{"compound": "a-In–Ga–Zn–O with cation ratio In:Ga:Zn = 2:1:3", "system": "O atom (bonded to 1 In and 3 Zn at 1.95 to 2.24 Å), pristine, quenched model 7", "method": "r2SCAN meta-GGA", "remark": "such values missed their lab check; a learned potential made the glass", "electric quadrupole coupling constant C_Q of the O-17 nucleus [MHz]": -2.00, "EFG asymmetry parameter η": 0.73}
{"compound": "alpha-cristobalite SiO2 (101) surface carrying 4.9 × 10¹⁴ single silanols/cm²", "system": "band of the Si-O stretch of O bonded to Si and Sn (mixed with the Sn-O stretch of O bonded to Si and Sn; one mode per cell) at the reacting site after the step O-SiMe3* + Sn(NMe2)4 → O-Sn(NMe2)3* + SiMe3(NMe2) (earlier: SiMe3(NMe2) binds at O-H and loses NMe2 as HNMe2), A_cell = 1.6 nm²", "method": "r²SCAN+rVV10", "remark": "such values missed their lab check in r2SCAN+rVV10; the product may have lower forms", "harmonic frequency [cm⁻¹]": 1070, "harmonic frequency of the deuterated isotopologue (D replacing H) [cm⁻¹]": 1073}
{"compound": "rearranged form of amorphous Si3N4 with F and NH, after adsorbing 1.7 HF per nm²", "system": "removal of one surface atom as SiF4(g), A = 1.16 nm² per surface cell", "method": "HSE06//r²SCAN+rVV10", "remark": "not checked against measurements; a rebuilt layer, which a real surface needn't reach; an upper bound; one patch of a glass that a learned potential made", "removal energy at the easiest site found, with any ligands taken from the surface [eV]": 5.86}
{"compound": "gaseous PMe2(OtBu)", "system": "name: (tert-butoxy)dimethylphosphine", "method": "binary-encounter-Bethe (BEB) theory on Hartree-Fock orbitals with an ωB97M-V threshold", "remark": "this method missed its lab check", "σ_max (total electron-impact ionization) [Å²]": 21.0}
{"compound": "Ge-Si bond oxidation in an aqueous medium with H2O2 as the oxidizing agent (SiGe represented by a Ge(OH)F2-SiH3 cluster)", "system": "3 more waters included explicitly, 1 mol dm⁻³ etchant, oxidation proceeds stepwise", "method": "ωB97M-V/C-PCM//B3LYP-D4", "remark": "this method missed its lab check; probably too high, as this functional overestimates saddles with a long O-O bond", "Gibbs energy of the fifth transition state relative to the separated reactants (Ge-O forms, O-O breaks and 3 H transfers, 25 °C) [kJ/mol]": 38.7}
{"compound": "Ir(111) with no preadsorbed species", "system": "band of the twist of NH2 bonded to two Ir (the lower in wavenumber of 2 such; one mode per cell) at the reacting site after the step N2H4 → NH2* + NH2* (N2H4 dissociates at its N-N bond), A_cell = 1.0 nm²", "method": "r²SCAN+rVV10", "remark": "not checked against measurements; the product may have lower forms", "infrared intensity I⊥ (per cell, field perpendicular to the surface plane) [km/mol]": 0.0}
{"compound": "cleavage of the Si–N bond in the silicon nitride model cluster Si(OH)2F-NHSiH3 by aqueous HF2⁻ in the presence of NH4⁺", "system": "3 additional explicit water molecules, 1 M preassociated etchant, associative pathway", "method": "ωB97M-V/SMD//B3LYP-D4", "remark": "this method missed its lab check; the change with temperature is unreliable; ωB97M-V's Si-N barriers are far below those from measured etch rates", "overall free-energy barrier ΔG‡ (80 °C, largest climb from the reactants or any earlier minimum) [kJ mol⁻¹]": 54.3, "common logarithm of the transition-state theory (TST) rate per bond per second with 1 molar pre-associated etchant at 80 °C": 4.8}
{"compound": "P in a subsurface interstitial site of stepped Ru(10-15)", "system": "P areal density 1.0 nm⁻², energetically preferred site between 2.15 and 4.3 Å deep", "method": "r²SCAN+rVV10 on rescaled rev-vdW-DF2 geometries", "remark": "the same calculation in rev-vdW-DF2 missed its lab check on pure metals; metastable, as a structure with a displaced host atom lies over 1 eV lower", "P absorption energy E_abs referenced to gas-phase PH3 − 3/2 H2 (negative values are exothermic) [eV]": 3.43, "energy relative to adsorbed P [eV]": 6.51}
{"compound": "a-In–Ga–Zn–O with cation ratio In:Ga:Zn = 2:3:1", "system": "O atom (bonded to 3 In and 1 Ga; 2.71 Å from the defect) at interstitial H (charge -1; as H on metal; nearest metals Ga at 1.6 Å, In at 2.0 Å, Zn at 3.0 Å, Ga at 3.1 Å and In at 3.5 Å)", "method": "r2SCAN meta-GGA", "remark": "not checked against measurements; a learned potential made the glass; usually not the lowest form at this charge; includes a lasting rearrangement of the glass; without the cell's charged background, about 0.2 eV higher per unit of positive charge; with the core hole its sign may differ", "ΔEB(O 1s, initial state) with respect to the pristine-film O average [eV]": 0.55, "O 1s BE shift (initial state only, same atom, defective minus pristine) [eV]": 0.08}
{"compound": "reaction Ru(chd)(CO)3* → Ru(cyclo[CH2CHCHCHCHCH])(CO)3* + H* on Al/Ru-terminated RuAl(110)", "system": "chd: 1,3-cyclohexadiene", "method": "harmonic transition-state theory on rev-vdW-DF2", "remark": "this method missed its lab check on barriers; the barrier may be far too high, as the path may not begin at the reactant's lowest pose", "decadic logarithm of the forward rate coefficient in s⁻¹ at 200 °C": -2.7, "decadic logarithm of the forward rate coefficient in s⁻¹ at 300 °C": 0.4, "decadic logarithm of the forward rate coefficient in s⁻¹ at 400 °C": 2.5, "log10 of the reaction probability per incident gas molecule at 300 °C": 0.0}
{"compound": "entrance-channel complex of the gas-phase Ga(CH3O)F2 + CH3OH → Ga(CH3O)2F + HF protolysis", "system": "S = 0", "method": "PW6B95-D3(BJ)//ωB97X-D3(BJ)", "remark": "not checked against measurements", "enthalpy change from the free reactants at 298 K [kJ mol⁻¹]": -97.7}
{"compound": "cubic O3Y2", "system": "Si_Y center, Y site with 6 O ligands, mean bond length 2.28 Å, net spin moment 1 μB when the charge is +2 and 0 μB when it is +1", "method": "DD-r²SCAN", "ΔQ (+2/+1) [amu^½ Å]": 2.83, "max. atomic displacement, +2/+1 [Å]": 0.16}
{"compound": "Pb", "space_group": "Fm-3m", "system": "cleavage along the (100) plane, cleaved between atomic layers spaced 2.50 Å apart", "method": "PBEsol on rescaled r²SCAN geometries", "remark": "not checked against measurements", "relaxed cleavage energy (sum over both faces, 1×1 cell) [J m-2]": 0.906, "unrelaxed work of separation (both surfaces combined) [J m-2]": 0.952, "rigid-block cohesive strength estimated at the separation of maximum traction in r2SCAN [GPa]": 5.52}
{"compound": "hexagonal GaN", "system": "Ta_i center, q = +3, n_def = 1 × 10²⁰ cm⁻³, no scattering by free carriers", "method": "HSE06 (partly with r²SCAN force constants) + T-matrix and Boltzmann transport", "remark": "the same calculation in r2SCAN missed its lab check on dopants that give free carriers; the defect's scattering is probably a little low; rough, as a distortion around the defect is nearly unstable", "mean phonon-defect scattering rate τ⁻¹ at a frequency of 1 THz [ns⁻¹]": 220, "mean phonon-defect scattering rate τ⁻¹ at a frequency of 1.5 THz [ns⁻¹]": 13, "mean phonon-defect scattering rate τ⁻¹ at a frequency of 2 THz [ns⁻¹]": 14, "mean phonon-defect scattering rate τ⁻¹ at a frequency of 3 THz [ns⁻¹]": 130, "mean phonon-defect scattering rate τ⁻¹ at a frequency of 4 THz [ns⁻¹]": 180, "mean phonon-defect scattering rate τ⁻¹ at a frequency of 6 THz [ns⁻¹]": 150}
{"compound": "a Ge dangling bond (backed by two Si and one Ge) with added F near the interface of SiO2 on relaxed Si0.75Ge0.25(001)", "system": "0.9 Å into the Si0.75Ge0.25 from interface 1", "method": "r2SCAN meta-GGA", "remark": "one site in one model; one charge is only metastable; a lower structure may be missing; the passivant doesn't stay bonded at the defect; the defect moves or rebonds away from this site; the same calculation in HSE06 missed its lab check", "energy of the 0/-1 transition level relative to the valence-band edge of Si0.75Ge0.25 [eV]": 1.38, "energy of the 0/-2 transition level relative to the valence-band edge of Si0.75Ge0.25 [eV]": 1.22, "energy of the -1/-2 transition level relative to the valence-band edge of Si0.75Ge0.25 [eV]": 1.06}
{"compound": "bond scission H2O(a) → OH(a) + H(a) on Mo(110) with an ethylbenzene adlayer of 1.7 molecules/nm²", "system": "1.75 nm² cell, PhEt: ethylbenzene", "method": "rev-vdW-DF2", "remark": "this method missed its lab check on clean surfaces' barriers; the search may have missed a lower arrangement of the layer; the clean surface's cell may differ in width", "ΔΔE_TS (covered − clean, each vs. gas phase) [eV]": 0.23}
{"compound": "ruthenocene on a pristine GaP(110) surface", "system": "molecular adsorption, coverage 0.80 nm⁻²", "method": "r²SCAN+rVV10", "adsorbate charge state from Bader charge analysis (net charge, electron gain negative) [e]": 0.06, "adsorption-induced vacuum level shift [eV]": -0.81}
{"compound": "the aqueous cleavage of the Sn-O bond of SnF3-OSn(OH)3 (a cluster model of SnO2) by OH⁻", "system": "3 further explicit waters, etchant at 1 mol/L, hydrolysis", "method": "ωB97M-V/C-PCM//B3LYP-D4", "remark": "this method missed its lab check; the change with temperature is unreliable; the metal has fewer neighbors than in many solids, so may react far more easily than its film; the metal may hold too few waters; ωB97M-V's barriers on metals are below measured ones; forms with a further bridge, which can be much lower, were left out", "decadic logarithm of the Eyring–Polanyi rate per bond in s⁻¹ at 80 °C with etchant at 1 mol dm⁻³": 1.5}
{"compound": "monoclinic Ga2O3", "system": "Ca_Ga-V_O, -1 charge state, on the oxygen site coordinated by 3 Ga at 1.84 to 1.94 Å and the gallium site coordinated by 6 O at 1.94 to 2.07 Å", "method": "r2SCAN meta-GGA", "remark": "such values missed their lab check", "ΔEB(O 1s) relative to the perfect crystal (initial state, mean of 2 atoms 3.6 Å from the defect centre) [eV]": -0.41, "ΔEB(O 1s) relative to the perfect crystal (initial state, mean of 2 atoms 3.7 Å from the defect centre) [eV]": -0.41}
{"compound": "(110) surface of silicon with every outermost atom terminated by a single hydrogen atom", "system": "etch step (*Si)SiH3 + *Si-H → *Si-*Si + SiH4(g) (SiH4 leaving, with a neighbour's H; once the site has reacted with 2 H2), 1.25 nm² slab model", "method": "r²SCAN+rVV10", "remark": "may include the relief of strain in an etched pit", "outward surface dipole change per cell from before to after the step, with any gas-phase product removed [e Å]": 0.02}
{"compound": "RhCl(PF3)2 adsorbed on CO-precovered Rh(211) with 7.3 CO per nm²", "system": "lateral cell area: 1.78 nm²", "method": "optB88-vdW//rev-vdW-DF2", "remark": "the same calculation in rev-vdW-DF2 missed its lab check on clean surfaces; it may split as it lands; a bond is so stretched that an adsorbate may be little more than its pieces; an adsorbed state may be short-lived", "weakening of adsorption relative to the clean surface (positive if weaker) [eV]": 0.96}
{"compound": "lithium and silicon co-doped GaN, hexagonal BN-like polymorph with planarity enforced, 2.08% and 4.17% of cation sites respectively", "system": "stress-free, Ga45Si2LiN48 SQS supercell, one configuration", "method": "DFT-LDA", "remark": "not checked against measurements", "energy relative to the wurtzite phase [meV per formula unit]": 463.1}
{"compound": "AlCl3 on Al-terminated Al3Ta(110) with 8.6 Cl atoms per nm² preadsorbed", "system": "lateral cell area: 1.4 nm²", "method": "rev-vdW-DF2", "remark": "the surface itself rearranges; the layer rearranges into a higher form than its reference, and a lower one may exist; an adsorbed state may be short-lived; the layer has a lower arrangement that the search missed; may include a further rebuilding of the surface", "shortest bond from adsorbate Al to surface Al [Å]": 2.65, "shortest Cl–Al bond length between adsorbate and surface [Å]": 2.35, "largest Al-Cl bond length inside the adsorbate [Å]": 2.32}
{"compound": "a-In–Ga–Zn–O with cation ratio In:Ga:Zn = 10:1:1", "system": "In atom (bonded to 5 O; 3.59 Å from the defect) at an O vacancy (charge +2; the missing O was bonded to 4 In; nearest metals In at 2.1 Å, In at 2.4 Å, In at 2.4 Å, In at 2.7 Å and In at 3.6 Å)", "method": "LAK on r²SCAN geometries", "remark": "such values missed their lab check, which had only other elements; a learned potential made the glass; the sign means little, as η is near 1", "¹¹⁵In quadrupole coupling C_Q (eQV_zz/h) [MHz]": -118}
{"compound": "4H-CSi", "system": "Be_Si-Sc_Si, lowest-energy configuration for each charge state", "method": "DD-r²SCAN", "remark": "not checked against measurements", "V_rel (q = -1, EF = VBM) [Å3]": 4.1, "defect relaxation volume in charge state -1 at EF = E_CBM [Å3]": 3.7, "slope of defect formation energy vs. (001) biaxial tensile strain, charge state -1, Fermi level at VBM [meV/%]": -22, "strain sensitivity of the defect formation energy under [100] uniaxial tensile stress, signed minimum over orientations (q = -1, Fermi level at VBM) [meV/%]": -147, "maximum strain derivative of the defect formation energy over orientations, uniaxial tension along [100], charge state -1, Fermi level at the VBM [meV/%]": 165}
{"compound": "reaction (Cp)* → cyclo[CCHCHCHCH]* + H* on Si-terminated MnP-type RhSi(011) (axes b < a < c) precovered with 12.6 Si per nm²", "system": "lateral cell area: 1.58 nm²", "method": "r²SCAN+rVV10//rev-vdW-DF2", "remark": "the same calculation in rev-vdW-DF2 missed its lab check on clean surfaces' barriers; the surface itself rearranges; the barrier may be too high, as the path starts above the reactants' lowest state; the search may have missed a lower arrangement of the layer", "activation energy (Ea) relative to the adsorbed reactant state [eV]": 1.41, "reverse barrier referenced to the products adsorbed separately [eV]": 1.47}
{"compound": "vacuum-separated Hf0.5Zr0.5O2 (011) slab containing 3 cation planes and constructed from the antipolar orthorhombic structure (space group Pbca)", "system": "Miller indices referred to a 10.0 × 5.2 × 5.1 Å cell, alternating Hf and Zr planes, clean surface", "method": "r²SCAN+rVV10", "remark": "not checked against measurements; the film left that phase as it relaxed, and what it became depends on the search", "ECN of cation layer 1 from each surface, averaged over the two sides": 5.2, "ECN of cation layer 2 from each surface, averaged over the two sides": 5.7}
{"compound": "AlIr", "space_group": "Pm-3m", "system": "vacancy-mediated rhenium diffusion, occupying the Al lattice site, associated with a missing Al atom", "method": "PBEsol on r²SCAN geometries", "remark": "not checked against measurements", "solute–vacancy binding enthalpy at 0 K (positive when the pair is bound) [eV]": 0.20}
{"compound": "oxygen vacancy (V_O) in the vicinity of the β-Ga2O3(-201)/amorphous SiO2 interface", "system": "3.7 Å into β-Ga2O3 from interface 1, site bonded to 3 Ga", "method": "HSE06 hybrid DFT", "remark": "one site in one model; a metastable level; not converged with the cell's size; this method missed its lab check; includes rebonding", "vertical level above valence band of β-Ga2O3 (charge +1 to 0) [eV]": 3.88, "energy gained by relaxing the defect in charge state 0 from the geometry of charge state +1 [eV]": 1.61, "vertical level above valence band of β-Ga2O3 (charge 0 to +1) [eV]": 0.80, "energy gained by relaxing the defect in charge state +1 from the geometry of charge state 0 [eV]": 1.47, "ΔQ (+1/0) [amu^½ Å]": 7.1}
{"compound": "zircon (O4SiZr)", "system": "P_Si-Y_Zr, lowest-energy configuration for each charge state", "method": "HSEsol", "remark": "not checked against measurements", "(0/+) level relative to the valence band maximum [eV]": 0.01, "linear pressure coefficient of ε(+1/0) − E_VBM [meV/GPa]": -4, "d[EC − ε(+1/0)]/dP [meV/GPa]": 29}
{"compound": "amorphous In-Ga-Zn oxide (In:Ga:Zn = 5:1:6)", "system": "O atom (bonded to 1 In and 3 Zn at 1.99 to 2.17 Å), defect-free, quenched sample 6", "method": "r2SCAN meta-GGA", "remark": "such values missed their lab check; a learned potential made the glass", "electric quadrupole coupling constant C_Q of the O-17 nucleus [MHz]": -5.11, "EFG asymmetry parameter η": 0.39}
{"compound": "amorphous TiSi2O6", "system": "reaction Ti-O + NH3 → Ti-NH2 + H-O of one molecule with one Ti-O bond, at one 1.79 Å bond picked as typical, with the attacked Ti bonded to 4 O, and the leaving O to 1 Si and 1 Ti at an angle of 129° to the bond", "method": "PBE0-D3(BJ) on r²SCAN+rVV10 geometries", "remark": "a learned potential made the glass", "theoretical Eg (Γ point, unreacted cell without the molecule) [eV]": 5.78, "theoretical supercell band gap at Γ with the unreacted molecule nearby [eV]": 5.84}